Computed values

HSE predicts that N substituting for O near the a-HfO₂/a-InGa₃Zn₂O₈ interface (5.5 Å into the amorphous HfO2 from interface 1, at a site bonded to 4 Hf) (remark: one site in one model; one charge is only metastable; includes a wider rearrangement of the stack; this method missed its lab check; includes rebonding) has an optical (vertical) transition level ε_opt(+1→+2) with respect to the valence band maximum of amorphous InGa₃Zn₂O₈ of 1.44 eV, an ionic relaxation energy in charge state +2 after a vertical transition from charge state +1 of 1.58 eV and a ΔQ (+2/+1) of 9.0 amu^½ Å.